Relaxed structures from a DFT study of a vacancy of Al at the 180° domain wall on (21-30) in wurtzite AlN

They can include metastable forms and reference structures, such as a clean host or a free molecule. Learned potentials proposed many of the starting structures, and made any amorphous part.

The defect with the wall at one place (Al161N162, charge -3), relaxed in r2SCAN+rVV10:
323
Lattice="14.9181 0 0 0 8.2116 0 -0.0002 2.931 27.5021" pbc="T T T"
N 2.643 0.242 0.377
N 7.613 0.241 0.373
N 12.586 0.243 0.374
Al 4.557 0.255 0.386
Al 9.527 0.255 0.381
Al 14.501 0.256 0.385
N 0.154 1.988 0.715
Al 2.069 1.972 0.723
N 5.126 1.988 0.717
Al 7.041 1.972 0.72
N 10.097 1.988 0.712
Al 12.013 1.973 0.719
N 2.636 5.528 1.397
Al 4.555 5.532 1.412
N 7.606 5.527 1.394
Al 9.526 5.532 1.406
N 12.579 5.529 1.393
Al 14.5 5.533 1.408
N 0.165 7.282 1.71
Al 2.052 7.274 1.709
N 5.137 7.282 1.714
Al 7.024 7.274 1.706
N 10.108 7.282 1.708
Al 11.996 7.275 1.704
N 2.647 2.591 2.39
Al 4.537 2.59 2.393
N 7.618 2.591 2.387
Al 9.509 2.59 2.388
N 12.591 2.592 2.385
Al 14.483 2.591 2.389
N 0.161 4.345 2.721
Al 2.052 4.349 2.731
N 5.133 4.344 2.73
Al 7.024 4.348 2.728
N 10.104 4.344 2.722
Al 11.996 4.349 2.724
N 2.64 7.867 3.4
Al 4.536 7.87 3.418
N 7.612 7.867 3.397
Al 9.509 7.87 3.411
N 12.584 7.868 3.394
Al 14.482 7.871 3.412
N 0.153 1.417 3.734
N 5.126 1.417 3.742
N 10.098 1.416 3.734
Al 11.997 1.414 3.748
Al 2.05 1.414 3.755
Al 7.023 1.414 3.752
N 2.64 4.932 4.417
Al 4.535 4.932 4.436
N 7.611 4.932 4.414
Al 9.508 4.933 4.427
N 12.583 4.933 4.408
Al 14.481 4.935 4.424
N 0.151 6.694 4.746
N 10.097 6.692 4.747
Al 2.05 6.693 4.769
N 5.125 6.692 4.755
Al 7.023 6.693 4.765
Al 11.997 6.693 4.761
N 2.638 2 5.433
N 7.611 2 5.43
Al 9.509 2 5.442
N 12.583 2.001 5.424
Al 14.482 2.001 5.444
Al 4.534 2 5.452
N 0.151 3.76 5.748
Al 2.047 3.76 5.79
N 5.125 3.759 5.772
Al 7.021 3.76 5.784
N 10.095 3.759 5.758
Al 11.993 3.76 5.778
N 2.638 7.279 6.447
N 7.61 7.279 6.443
N 12.581 7.279 6.438
Al 4.533 7.277 6.47
Al 9.509 7.279 6.46
Al 14.481 7.281 6.462
N 0.149 0.827 6.775
Al 2.043 0.827 6.81
N 5.125 0.825 6.787
Al 7.021 0.826 6.803
N 10.098 0.826 6.776
Al 11.998 0.827 6.8
N 12.577 4.346 7.447
N 2.64 4.344 7.463
Al 4.531 4.343 7.489
N 7.612 4.346 7.457
Al 9.51 4.344 7.471
Al 14.477 4.346 7.461
N 0.15 6.098 7.779
Al 2.045 6.102 7.825
N 5.127 6.103 7.803
Al 7.022 6.104 7.819
N 10.094 6.103 7.789
Al 11.994 6.102 7.812
N 2.636 1.412 8.482
Al 4.529 1.411 8.506
N 7.617 1.413 8.474
Al 9.516 1.413 8.494
N 12.582 1.412 8.471
Al 14.488 1.417 8.508
N 0.145 3.184 8.765
N 5.133 3.167 8.816
Al 7.025 3.171 8.835
N 10.098 3.174 8.796
Al 12 3.173 8.835
Al 2.032 3.172 8.853
N 2.644 6.69 9.495
Al 4.534 6.689 9.525
N 7.614 6.692 9.49
Al 9.514 6.686 9.51
N 12.576 6.681 9.482
Al 14.481 6.673 9.507
N 0.146 8.411 9.795
N 5.133 8.449 9.833
N 10.1 8.44 9.815
Al 12.002 8.443 9.845
Al 7.025 8.452 9.848
Al 2.031 8.451 9.864
Al 14.488 3.742 10.541
N 2.664 3.756 10.508
Al 4.542 3.751 10.539
N 7.614 3.763 10.5
Al 9.511 3.757 10.519
N 12.579 3.761 10.5
N 0.155 5.513 10.832
N 10.095 5.518 10.846
Al 2.044 5.499 10.867
N 5.137 5.515 10.856
Al 7.029 5.515 10.866
Al 11.996 5.506 10.862
N 2.663 9.022 11.534
N 7.623 9.032 11.52
Al 9.518 9.038 11.534
N 12.586 9.02 11.511
Al 14.489 9.059 11.54
Al 4.535 9.037 11.556
N 0.186 2.515 11.665
N 10.1 2.56 11.784
Al 1.966 2.572 11.891
N 5.165 2.575 11.87
Al 7.071 2.59 11.904
Al 12.026 2.569 11.879
N 2.648 6.078 12.548
N 7.634 6.113 12.538
N 12.581 6.098 12.528
Al 4.525 6.094 12.576
Al 9.524 6.12 12.572
Al 14.481 6.083 12.577
N 0.134 7.856 12.835
Al 2.036 7.827 12.852
N 5.13 7.844 12.861
Al 12.034 7.849 12.861
Al 7.045 7.852 12.859
N 10.098 7.874 12.862
N 2.65 3.189 13.522
Al 4.538 3.202 13.54
N 7.69 3.189 13.533
N 12.038 3.102 13.627
Al 9.921 3.165 13.583
Al 1.917 4.869 13.857
N 5.173 4.918 13.876
Al 7.107 4.894 13.875
Al 12.096 4.906 13.901
N 10.088 5.004 13.91
N 0.094 5.05 13.928
N 2.173 8.425 14.627
N 12.137 8.44 14.639
Al 0.228 8.455 14.638
Al 5.215 8.471 14.634
N 7.137 8.465 14.637
Al 10.245 8.463 14.652
Al 2.666 1.975 14.945
Al 7.764 1.995 14.935
Al 12.803 2.014 14.9
N 4.626 1.979 14.976
N 9.634 1.952 15.021
N 14.596 1.879 15.093
Al 5.232 5.522 15.642
Al 0.233 5.511 15.652
N 2.187 5.498 15.666
N 7.155 5.535 15.665
Al 10.224 5.543 15.662
N 12.133 5.535 15.694
Al 2.743 7.245 15.938
Al 7.74 7.282 15.946
N 4.646 7.271 15.973
N 9.623 7.287 15.993
Al 12.738 7.284 15.96
N 14.605 7.255 16.024
Al 0.259 2.57 16.624
Al 5.241 2.583 16.618
N 7.136 2.591 16.64
Al 10.256 2.584 16.64
N 2.17 2.583 16.669
N 12.127 2.592 16.666
Al 2.756 4.335 16.966
N 4.659 4.338 16.994
Al 7.742 4.343 16.962
N 9.63 4.341 17
Al 12.726 4.335 16.978
N 14.605 4.331 17.034
Al 5.243 7.865 17.647
Al 0.279 7.878 17.661
N 2.183 7.861 17.673
N 7.141 7.87 17.667
Al 10.232 7.878 17.661
N 12.121 7.874 17.683
Al 2.757 9.621 17.988
N 4.661 9.623 18.01
Al 7.735 9.631 17.978
N 9.63 9.63 18.023
Al 12.733 9.633 17.982
N 14.619 9.622 18.07
Al 0.283 4.929 18.679
N 2.183 4.928 18.7
Al 5.251 4.928 18.665
N 7.148 4.932 18.685
Al 10.23 4.932 18.67
N 12.121 4.936 18.703
Al 2.762 6.688 19.003
N 4.664 6.688 19.025
Al 7.736 6.694 18.998
N 9.633 6.693 19.028
Al 12.718 6.695 19.005
N 14.614 6.69 19.045
Al 0.286 10.214 19.709
N 2.187 10.211 19.717
Al 5.25 10.209 19.681
N 7.147 10.213 19.7
Al 10.23 10.214 19.687
N 12.123 10.214 19.713
Al 2.768 3.758 20.027
N 4.667 3.758 20.044
Al 7.738 3.76 20.019
N 9.634 3.761 20.046
Al 12.716 3.76 20.026
N 14.613 3.762 20.065
Al 0.281 7.281 20.71
N 2.182 7.278 20.725
Al 5.252 7.277 20.699
N 7.149 7.279 20.716
Al 10.227 7.28 20.701
N 12.124 7.281 20.725
Al 2.769 9.037 21.046
Al 7.739 9.039 21.035
Al 12.716 9.041 21.042
N 4.667 9.036 21.06
N 9.635 9.039 21.061
N 14.613 9.037 21.082
Al 0.282 4.348 21.73
N 2.181 4.346 21.742
Al 5.253 4.344 21.719
N 7.15 4.346 21.733
Al 10.226 4.347 21.719
N 12.122 4.348 21.741
Al 2.767 6.105 22.061
N 4.665 6.104 22.073
Al 7.739 6.106 22.055
N 9.635 6.106 22.073
Al 12.713 6.107 22.059
N 14.611 6.107 22.084
Al 5.251 9.623 22.739
N 7.15 9.625 22.749
Al 10.224 9.625 22.739
Al 0.28 9.625 22.752
N 2.18 9.625 22.759
N 12.122 9.626 22.756
Al 2.767 3.173 23.077
N 4.664 3.173 23.089
Al 7.739 3.174 23.07
N 9.634 3.175 23.088
Al 12.712 3.174 23.075
N 14.61 3.175 23.098
Al 0.278 6.694 23.76
N 2.177 6.69 23.769
Al 5.251 6.691 23.753
N 7.148 6.689 23.763
Al 10.223 6.693 23.752
N 12.121 6.69 23.767
Al 2.767 8.447 24.095
N 4.663 8.45 24.107
Al 7.738 8.448 24.088
Al 12.711 8.448 24.092
N 9.634 8.45 24.106
N 14.608 8.45 24.115
Al 0.278 3.759 24.782
N 2.17 3.763 24.781
Al 5.25 3.757 24.777
N 7.141 3.762 24.775
Al 10.222 3.758 24.776
N 12.114 3.763 24.779
Al 2.765 5.516 25.118
N 4.656 5.515 25.117
Al 7.737 5.516 25.113
N 9.627 5.515 25.115
Al 12.71 5.517 25.116
N 14.601 5.515 25.121
Al 0.279 9.044 25.803
N 2.166 9.036 25.797
Al 5.25 9.043 25.799
N 7.137 9.036 25.791
Al 10.222 9.044 25.797
N 12.109 9.037 25.794
Al 2.748 10.786 26.099
N 4.668 10.79 26.111
Al 7.719 10.786 26.094
N 9.638 10.79 26.107
Al 12.692 10.786 26.096
N 14.613 10.79 26.112
Al 0.261 6.134 26.787
N 2.177 6.119 26.792
Al 5.233 6.134 26.786
N 7.148 6.118 26.788
Al 10.205 6.134 26.783
N 12.119 6.119 26.788
Al 2.747 7.851 27.125
N 4.662 7.865 27.131
Al 7.717 7.851 27.12
N 9.631 7.865 27.127
Al 12.691 7.851 27.12
N 14.605 7.864 27.13

The defect with the wall at one place (Al161N162, charge -3), relaxed in r2SCAN+rVV10:
323
Lattice="14.9181 0 0 0 8.2116 0 -0.0002 2.931 27.5021" pbc="T T T"
N 2.642 0.242 0.377
N 7.612 0.242 0.374
N 12.586 0.243 0.373
Al 4.556 0.256 0.385
Al 9.527 0.256 0.381
Al 14.501 0.257 0.384
N 0.154 1.988 0.714
Al 2.069 1.973 0.723
N 5.126 1.988 0.717
Al 7.04 1.973 0.72
N 10.097 1.988 0.712
Al 12.013 1.973 0.718
N 2.636 5.529 1.397
Al 4.555 5.532 1.412
N 7.606 5.528 1.394
Al 9.526 5.532 1.407
N 12.58 5.529 1.392
Al 14.501 5.534 1.407
N 0.166 7.282 1.708
Al 2.052 7.275 1.709
N 5.138 7.282 1.713
Al 7.024 7.274 1.706
N 10.109 7.281 1.707
Al 11.997 7.275 1.703
N 2.648 2.592 2.389
Al 4.538 2.59 2.393
N 7.619 2.591 2.387
Al 9.51 2.59 2.387
N 12.593 2.592 2.383
Al 14.484 2.592 2.388
N 0.162 4.345 2.719
Al 2.053 4.349 2.731
N 5.134 4.344 2.729
Al 7.024 4.348 2.728
N 10.105 4.343 2.721
Al 11.998 4.349 2.722
N 2.642 7.868 3.399
Al 4.537 7.87 3.417
N 7.614 7.868 3.396
Al 9.51 7.87 3.41
N 12.586 7.869 3.391
Al 14.484 7.872 3.411
N 0.155 1.417 3.732
N 5.128 1.417 3.741
N 10.1 1.416 3.732
Al 11.999 1.414 3.746
Al 2.052 1.415 3.755
Al 7.025 1.414 3.751
N 2.642 4.933 4.416
Al 4.537 4.932 4.436
N 7.613 4.932 4.413
Al 9.51 4.933 4.425
N 12.585 4.934 4.405
Al 14.483 4.936 4.422
N 0.154 6.694 4.743
N 10.099 6.692 4.744
Al 2.052 6.694 4.768
N 5.127 6.693 4.754
Al 7.025 6.693 4.764
Al 11.999 6.694 4.758
N 2.641 2 5.433
N 7.614 2 5.429
Al 9.512 1.999 5.44
N 12.586 2.001 5.421
Al 14.485 2.002 5.443
Al 4.536 2 5.451
N 0.155 3.761 5.745
Al 2.05 3.761 5.79
N 5.128 3.759 5.772
Al 7.024 3.759 5.784
N 10.098 3.758 5.755
Al 11.997 3.76 5.773
N 2.641 7.28 6.445
N 7.614 7.279 6.441
N 12.585 7.28 6.433
Al 4.536 7.278 6.468
Al 9.513 7.279 6.456
Al 14.485 7.283 6.459
N 0.153 0.828 6.773
Al 2.047 0.828 6.811
N 5.128 0.826 6.787
Al 7.025 0.826 6.802
N 10.102 0.825 6.773
Al 12.003 0.827 6.797
N 12.58 4.347 7.439
N 2.644 4.345 7.462
Al 4.535 4.343 7.489
N 7.616 4.345 7.456
Al 9.514 4.344 7.468
Al 14.48 4.347 7.457
N 0.153 6.099 7.774
Al 2.048 6.103 7.824
N 5.131 6.104 7.8
Al 7.026 6.104 7.815
N 10.099 6.102 7.784
Al 11.999 6.102 7.807
N 2.64 1.414 8.483
Al 4.533 1.413 8.505
N 7.622 1.412 8.473
Al 9.521 1.412 8.49
N 12.586 1.412 8.466
Al 14.493 1.419 8.508
N 0.149 3.187 8.761
N 5.139 3.168 8.816
Al 7.03 3.17 8.833
N 10.103 3.172 8.792
Al 12.007 3.174 8.827
Al 2.035 3.174 8.856
N 2.648 6.692 9.491
Al 4.536 6.69 9.519
N 7.622 6.69 9.484
Al 9.521 6.686 9.502
N 12.579 6.682 9.474
Al 14.483 6.673 9.502
N 0.148 8.41 9.793
N 5.141 8.448 9.829
Al 7.032 8.449 9.847
N 10.104 8.439 9.812
Al 12.01 8.444 9.844
Al 2.034 8.452 9.868
Al 14.493 3.743 10.541
N 2.678 3.766 10.508
Al 4.552 3.755 10.539
N 7.62 3.762 10.502
Al 9.522 3.755 10.514
N 12.582 3.765 10.485
N 0.159 5.518 10.828
N 5.146 5.521 10.849
N 10.1 5.518 10.838
Al 2.049 5.508 10.868
Al 7.035 5.518 10.859
Al 12.005 5.51 10.859
N 2.675 9.015 11.532
Al 4.549 9.036 11.547
N 7.622 9.024 11.523
Al 9.523 9.037 11.524
N 12.58 9.021 11.51
Al 14.491 9.065 11.535
N 0.22 2.51 11.64
N 10.091 2.564 11.799
Al 1.995 2.572 11.876
N 5.165 2.58 11.875
Al 7.072 2.584 11.892
Al 12.033 2.581 11.874
N 2.659 6.09 12.546
N 7.634 6.107 12.533
N 12.577 6.118 12.522
Al 4.536 6.09 12.567
Al 9.53 6.11 12.558
Al 14.483 6.086 12.57
Al 2.032 7.846 12.893
N 5.154 7.849 12.885
N 0.151 7.871 12.856
Al 7.037 7.852 12.893
N 10.104 7.871 12.875
Al 12.006 7.863 12.886
N 2.649 3.16 13.562
Al 4.519 3.175 13.575
N 7.721 3.163 13.56
Al 9.727 3.172 13.572
N 12.232 3.156 13.556
Al 1.938 4.884 13.853
N 5.17 4.907 13.867
Al 7.104 4.896 13.868
Al 12.102 4.903 13.878
N 10.073 4.982 13.898
N 0.12 5.064 13.914
N 2.66 8.47 14.547
Al 4.553 8.491 14.547
N 7.623 8.447 14.562
N 12.554 8.424 14.572
Al 9.549 8.466 14.566
Al 14.491 8.474 14.553
Al 1.946 1.981 14.864
N 5.175 1.997 14.887
Al 7.103 1.992 14.879
Al 12.087 1.986 14.894
N 10.076 1.957 14.965
N 0.138 1.862 15.058
Al 0.234 5.519 15.639
Al 5.229 5.527 15.632
N 2.186 5.512 15.665
N 7.147 5.514 15.661
Al 10.216 5.528 15.651
N 12.11 5.51 15.684
Al 2.728 7.246 15.962
Al 7.721 7.242 15.987
Al 12.697 7.235 15.998
N 14.577 7.238 16.037
N 4.665 7.263 15.987
N 9.626 7.253 16.018
Al 0.25 2.578 16.68
N 2.201 2.608 16.688
Al 5.23 2.592 16.655
N 7.153 2.591 16.685
Al 10.215 2.584 16.684
N 12.121 2.587 16.712
Al 2.762 4.34 16.96
N 4.663 4.346 16.991
Al 7.74 4.334 16.969
N 9.621 4.34 17.006
Al 12.727 4.327 16.971
N 14.599 4.338 17.031
Al 0.273 7.885 17.639
Al 5.242 7.865 17.642
N 2.171 7.874 17.67
N 7.135 7.866 17.676
Al 10.223 7.868 17.66
N 12.104 7.869 17.693
Al 2.757 9.635 17.975
N 4.658 9.619 18.011
Al 7.734 9.622 17.991
N 9.62 9.616 18.037
Al 12.718 9.622 18.006
N 14.596 9.62 18.074
Al 0.282 4.94 18.676
N 2.181 4.94 18.698
Al 5.246 4.935 18.665
N 7.143 4.933 18.689
Al 10.227 4.934 18.674
N 12.118 4.934 18.7
Al 2.756 6.698 19.002
N 4.659 6.695 19.026
Al 7.733 6.69 19.01
N 9.627 6.69 19.037
Al 12.717 6.69 19.012
N 14.611 6.699 19.042
Al 0.282 10.214 19.711
N 2.181 10.212 19.715
Al 5.246 10.209 19.685
N 7.142 10.209 19.709
Al 10.223 10.21 19.7
N 12.114 10.212 19.726
Al 2.762 3.762 20.021
N 4.663 3.759 20.041
Al 7.732 3.758 20.022
N 9.629 3.758 20.048
Al 12.713 3.76 20.026
N 14.61 3.764 20.06
Al 0.279 7.284 20.707
N 2.178 7.283 20.725
Al 5.246 7.279 20.7
N 7.144 7.279 20.722
Al 10.224 7.278 20.706
N 12.12 7.281 20.729
Al 2.764 9.041 21.045
Al 7.733 9.037 21.044
N 4.662 9.038 21.062
N 9.63 9.035 21.07
Al 12.712 9.039 21.051
N 14.609 9.039 21.084
Al 0.279 4.349 21.728
N 2.178 4.348 21.74
Al 5.248 4.345 21.718
N 7.145 4.346 21.735
Al 10.223 4.346 21.721
N 12.119 4.348 21.741
Al 2.763 6.107 22.059
N 4.661 6.105 22.074
Al 7.735 6.104 22.059
N 9.632 6.104 22.077
Al 12.711 6.106 22.062
N 14.608 6.108 22.083
Al 5.247 9.624 22.741
Al 10.221 9.624 22.745
Al 0.278 9.626 22.753
N 2.177 9.626 22.76
N 7.146 9.625 22.755
N 12.119 9.626 22.761
Al 2.764 3.175 23.076
N 4.661 3.174 23.089
Al 7.735 3.174 23.073
N 9.631 3.174 23.09
Al 12.71 3.175 23.076
N 14.607 3.176 23.097
Al 0.277 6.694 23.759
N 2.175 6.691 23.768
Al 5.248 6.692 23.753
N 7.145 6.689 23.765
Al 10.221 6.692 23.755
N 12.118 6.69 23.769
Al 2.764 8.448 24.095
N 4.661 8.45 24.108
Al 7.735 8.447 24.092
N 9.631 8.449 24.109
Al 12.71 8.448 24.095
N 14.606 8.45 24.115
Al 0.277 3.76 24.781
N 2.169 3.764 24.78
Al 5.248 3.758 24.777
N 7.139 3.763 24.777
Al 10.22 3.758 24.777
N 12.112 3.764 24.779
Al 2.763 5.517 25.117
N 4.654 5.515 25.117
Al 7.735 5.516 25.115
N 9.625 5.514 25.117
Al 12.709 5.516 25.116
N 14.6 5.516 25.12
Al 0.278 9.044 25.803
N 2.165 9.037 25.797
Al 5.249 9.043 25.8
N 7.135 9.036 25.793
Al 10.221 9.043 25.799
N 12.107 9.037 25.795
Al 2.747 10.787 26.098
N 4.667 10.79 26.11
Al 7.717 10.786 26.095
N 9.637 10.79 26.108
Al 12.692 10.786 26.096
N 14.612 10.79 26.111
Al 0.261 6.135 26.787
N 2.177 6.119 26.791
Al 5.231 6.134 26.786
N 7.147 6.118 26.789
Al 10.204 6.134 26.784
N 12.119 6.12 26.789
Al 2.746 7.852 27.125
N 4.661 7.865 27.131
Al 7.716 7.851 27.121
N 9.63 7.864 27.128
Al 12.691 7.851 27.121
N 14.605 7.864 27.13

The defect with the wall at one place (Al161N162, charge -3), relaxed in r2SCAN+rVV10:
323
Lattice="14.9181 0 0 0 8.2116 0 -0.0002 2.931 27.5021" pbc="T T T"
N 2.64 0.243 0.376
N 7.611 0.242 0.374
N 12.585 0.243 0.374
Al 4.554 0.255 0.385
Al 9.525 0.255 0.382
Al 14.5 0.257 0.384
N 0.153 1.988 0.714
Al 2.068 1.973 0.723
N 5.124 1.988 0.717
Al 7.039 1.973 0.721
N 10.096 1.987 0.713
Al 12.012 1.973 0.719
N 2.635 5.529 1.397
Al 4.554 5.532 1.412
N 7.605 5.528 1.394
Al 9.525 5.532 1.406
N 12.579 5.53 1.392
Al 14.5 5.534 1.407
N 0.165 7.282 1.708
Al 2.051 7.275 1.709
N 5.137 7.282 1.712
Al 7.023 7.275 1.707
N 10.108 7.281 1.707
Al 11.996 7.275 1.704
N 2.647 2.592 2.389
Al 4.537 2.59 2.393
N 7.619 2.592 2.387
Al 9.51 2.59 2.387
N 12.592 2.593 2.383
Al 14.484 2.592 2.389
N 0.162 4.345 2.719
Al 2.053 4.35 2.731
N 5.133 4.344 2.729
Al 7.024 4.349 2.728
N 10.105 4.343 2.721
Al 11.997 4.349 2.723
N 2.642 7.869 3.399
Al 4.537 7.87 3.417
N 7.614 7.868 3.397
Al 9.511 7.87 3.41
N 12.587 7.869 3.392
Al 14.484 7.872 3.411
N 0.156 1.417 3.733
N 5.128 1.417 3.741
N 10.101 1.416 3.733
Al 12 1.414 3.747
Al 2.053 1.415 3.755
Al 7.025 1.414 3.752
N 2.643 4.933 4.416
Al 4.538 4.932 4.436
N 7.614 4.933 4.413
Al 9.511 4.933 4.425
N 12.586 4.934 4.405
Al 14.484 4.936 4.422
N 0.155 6.695 4.744
N 10.1 6.692 4.744
Al 2.054 6.694 4.769
N 5.129 6.693 4.754
Al 7.027 6.693 4.764
Al 12.001 6.694 4.759
N 2.643 2.001 5.433
N 7.616 2 5.429
Al 9.514 1.999 5.441
N 12.588 2.001 5.422
Al 14.487 2.002 5.444
Al 4.538 2 5.452
N 0.157 3.762 5.745
Al 2.052 3.761 5.79
N 5.13 3.759 5.771
Al 7.026 3.76 5.783
N 10.101 3.758 5.755
Al 11.999 3.76 5.773
N 2.644 7.281 6.446
N 7.617 7.279 6.441
N 12.587 7.28 6.434
Al 4.538 7.279 6.468
Al 9.516 7.279 6.456
Al 14.488 7.283 6.46
N 0.156 0.828 6.774
Al 2.05 0.829 6.812
N 5.131 0.826 6.787
Al 7.028 0.827 6.803
N 10.105 0.825 6.773
Al 12.006 0.827 6.798
N 12.584 4.348 7.439
N 2.648 4.346 7.462
Al 4.538 4.344 7.488
N 7.62 4.346 7.455
Al 9.518 4.344 7.467
Al 14.484 4.348 7.457
N 0.157 6.1 7.776
Al 2.052 6.104 7.825
N 5.136 6.105 7.801
Al 7.031 6.104 7.816
N 10.103 6.102 7.785
Al 12.004 6.102 7.809
N 2.645 1.415 8.484
Al 4.537 1.413 8.506
N 7.627 1.412 8.474
Al 9.526 1.412 8.49
N 12.591 1.412 8.467
Al 14.498 1.418 8.509
N 0.154 3.187 8.76
N 5.144 3.169 8.814
Al 7.035 3.171 8.831
N 10.108 3.173 8.79
Al 12.012 3.174 8.825
Al 2.04 3.175 8.855
N 2.653 6.694 9.492
Al 4.541 6.692 9.519
N 7.629 6.692 9.485
Al 9.527 6.686 9.503
N 12.585 6.682 9.477
Al 14.489 6.674 9.505
N 0.154 8.411 9.796
N 5.146 8.45 9.832
Al 7.038 8.45 9.848
N 10.11 8.44 9.813
Al 12.016 8.445 9.845
Al 2.04 8.455 9.87
Al 14.499 3.743 10.539
N 2.684 3.768 10.506
Al 4.558 3.756 10.537
N 7.628 3.763 10.497
Al 9.527 3.755 10.509
N 12.588 3.765 10.483
N 0.167 5.516 10.829
N 5.157 5.52 10.847
N 10.107 5.517 10.84
Al 2.058 5.509 10.873
Al 7.045 5.517 10.86
Al 12.015 5.509 10.865
N 2.681 9.024 11.535
N 7.628 9.026 11.524
Al 9.531 9.035 11.527
N 12.586 9.022 11.512
Al 14.5 9.065 11.543
N 0.223 2.513 11.641
Al 4.556 9.039 11.552
N 10.094 2.564 11.792
Al 1.998 2.583 11.88
N 5.175 2.585 11.872
Al 7.082 2.59 11.891
Al 12.037 2.584 11.871
N 2.678 6.094 12.539
N 7.632 6.102 12.537
N 12.586 6.107 12.532
Al 4.554 6.097 12.556
Al 9.532 6.113 12.552
Al 14.503 6.078 12.573
Al 2.041 7.846 12.885
N 0.156 7.87 12.861
N 5.154 7.857 12.892
Al 7.042 7.855 12.888
N 10.108 7.872 12.881
Al 12.018 7.86 12.881
N 2.661 3.162 13.563
Al 4.534 3.163 13.572
N 7.723 3.17 13.559
Al 9.749 3.163 13.567
N 12.205 3.165 13.553
Al 1.985 4.905 13.901
N 5.179 4.915 13.898
Al 7.081 4.902 13.9
Al 12.034 4.913 13.9
N 10.096 4.992 13.913
N 0.203 5.086 13.929
N 2.655 8.449 14.577
N 7.643 8.432 14.58
Al 9.535 8.445 14.596
N 12.581 8.413 14.584
Al 14.486 8.445 14.587
Al 4.529 8.466 14.583
Al 1.933 1.989 14.851
N 5.175 1.985 14.881
Al 7.11 1.994 14.871
Al 12.101 1.988 14.889
N 0.12 1.863 15.045
N 10.072 1.948 14.959
Al 14.5 5.502 15.541
N 2.674 5.539 15.577
Al 4.563 5.547 15.553
N 7.617 5.527 15.592
Al 9.541 5.543 15.577
N 12.562 5.512 15.605
Al 12.027 7.246 15.912
Al 2.022 7.253 15.878
N 5.143 7.279 15.914
Al 7.049 7.26 15.9
N 10.098 7.268 15.948
N 0.119 7.236 15.967
Al 5.232 2.595 16.645
Al 0.241 2.577 16.669
N 2.187 2.608 16.678
N 7.148 2.582 16.68
Al 10.214 2.582 16.675
N 12.112 2.575 16.71
Al 2.746 4.324 16.984
N 4.678 4.331 17.007
Al 7.719 4.311 17.003
N 9.627 4.319 17.027
Al 12.7 4.303 17.006
N 14.594 4.316 17.045
Al 0.247 7.887 17.684
N 2.175 7.879 17.691
Al 5.222 7.876 17.678
N 7.146 7.871 17.699
Al 10.207 7.876 17.698
N 12.118 7.87 17.715
Al 2.751 9.629 17.963
N 4.649 9.625 18.006
Al 7.734 9.615 17.988
N 9.615 9.618 18.038
Al 12.716 9.614 18.004
N 14.588 9.621 18.074
Al 0.275 4.936 18.665
N 2.17 4.944 18.691
Al 5.244 4.935 18.66
N 7.136 4.935 18.695
Al 10.222 4.931 18.671
N 12.106 4.934 18.705
Al 2.752 6.702 18.993
N 4.65 6.69 19.027
Al 7.731 6.691 19.005
N 9.62 6.684 19.04
Al 12.712 6.687 19.01
N 14.599 6.689 19.047
Al 0.279 10.218 19.71
N 2.177 10.216 19.71
Al 5.24 10.215 19.682
N 7.137 10.212 19.707
Al 10.219 10.213 19.701
N 12.11 10.213 19.726
Al 2.757 3.763 20.019
N 4.657 3.763 20.041
Al 7.728 3.757 20.027
Al 12.709 3.758 20.031
N 9.624 3.76 20.052
N 14.605 3.766 20.061
Al 0.275 7.281 20.711
N 2.173 7.281 20.724
Al 5.242 7.278 20.702
N 7.139 7.277 20.723
Al 10.22 7.277 20.71
N 12.114 7.278 20.73
Al 2.758 9.041 21.039
Al 7.727 9.037 21.041
Al 12.707 9.037 21.049
N 4.658 9.038 21.058
N 9.624 9.035 21.068
N 14.604 9.037 21.081
Al 0.275 4.349 21.727
N 2.173 4.349 21.738
Al 5.242 4.346 21.718
N 7.14 4.346 21.737
Al 10.218 4.345 21.724
N 12.115 4.348 21.743
Al 2.758 6.108 22.058
N 4.656 6.106 22.074
Al 7.729 6.105 22.06
N 9.627 6.104 22.079
Al 12.706 6.106 22.064
N 14.603 6.107 22.084
Al 5.242 9.624 22.739
Al 10.216 9.623 22.744
Al 0.274 9.626 22.751
N 2.173 9.626 22.756
N 7.141 9.624 22.753
N 12.114 9.625 22.76
Al 2.76 3.175 23.073
N 4.657 3.174 23.089
Al 7.731 3.173 23.073
N 9.627 3.173 23.091
Al 12.706 3.173 23.077
N 14.603 3.175 23.096
Al 0.273 6.694 23.76
N 2.171 6.691 23.768
Al 5.244 6.692 23.754
N 7.141 6.689 23.766
Al 10.217 6.692 23.756
N 12.114 6.69 23.77
Al 2.76 8.449 24.093
Al 7.731 8.447 24.091
N 9.627 8.449 24.109
Al 12.706 8.448 24.095
N 4.657 8.45 24.106
N 14.603 8.45 24.114
Al 0.273 3.759 24.781
N 2.165 3.764 24.779
Al 5.244 3.758 24.776
N 7.135 3.762 24.777
Al 10.217 3.757 24.778
N 12.109 3.763 24.78
Al 2.76 5.517 25.117
N 4.651 5.515 25.117
Al 7.731 5.516 25.115
N 9.621 5.514 25.117
Al 12.706 5.516 25.117
N 14.596 5.515 25.121
Al 0.275 9.044 25.802
N 2.162 9.037 25.796
Al 5.245 9.044 25.799
N 7.132 9.036 25.793
Al 10.218 9.043 25.799
N 12.104 9.037 25.795
Al 2.744 10.787 26.097
N 4.664 10.79 26.11
Al 7.714 10.786 26.095
N 9.634 10.789 26.108
Al 12.689 10.786 26.096
N 14.609 10.79 26.111
Al 0.259 6.134 26.787
N 2.174 6.12 26.791
Al 5.229 6.133 26.786
N 7.144 6.118 26.789
Al 10.202 6.134 26.784
N 12.116 6.12 26.789
Al 2.744 7.852 27.124
N 4.658 7.865 27.13
Al 7.714 7.851 27.121
N 9.628 7.864 27.128
Al 12.689 7.851 27.121
N 14.603 7.864 27.129
